DFT results

Within r²SCAN, W at the Σ3 (112)[1-10] symmetric tilt grain boundary in fcc Cu (substituting for Cu 2.0 Å from the boundary plane, one solute atom per 0.63 nm²) (remark: this method missed its lab check) is found to have an E_seg relative to a substitutional site in bulk Cu (negative if bound) of 0.05 eV.